DFT results

When Ir2AsO5 in Pnma, No. 62 is calculated with r2SCAN+rVV10, the density is 9.87 g/cm³, the energy above competing phases is 120 meV/atom, the cohesive energy is 5.00 eV/atom and the states at Fermi level is 0.20 per eV per atom.
We ran r2SCAN on the (010) surface plane of ScSbO4 in Cmmm, No. 65 and found that its ionization energy is 7.72 eV.
When CoNi2B2 in C2/m, No. 12 is calculated with r2SCAN, the formation energy is -0.27 eV/atom.
When ScTaF8 in P-1, No. 2 is calculated with r2SCAN+rVV10, the net magnetic moment is 0.00 μB/atom.
We ran r2SCAN+rVV10 on RbBi2VO6 in Cc and found that its volume is 16.9 Å³/atom.
When CaZrO in P3m1, No. 156 is calculated with r2SCAN, the formation energy is -1.97 eV/atom.
When LaCoGeO5 in Pbam, No. 55 (spin-paired calculation) is calculated with r2SCAN+U+rVV10, the density is 6.37 g/cm³.
When YBiIrSe5 in P21/m, No. 11 is calculated with r2SCAN+rVV10, the calculated least direct gap is 0.59 eV.
When FeCo4Ga in C2/m, No. 12 is calculated with the RPA on the volume (on r2SCAN's orbitals), the volume by the RPA is 11.61 Å³ per atom.
When V5PdSb3 in P63/mcm, No. 193 is calculated with r2SCAN, the density is 7.75 g/cm³, the energy above competing phases is 164 meV/atom, the cohesive energy is 4.05 eV/atom and the states at Fermi level is 0.39 per eV per atom.
We ran r2SCAN+U on GaTi3O6 in P-1, No. 2 and found that its volume is 12.2 Å³/atom.
When InZrSbO6 in P21/c, No. 14 is calculated with r2SCAN+rVV10, the volume is 12.1 Å³/atom.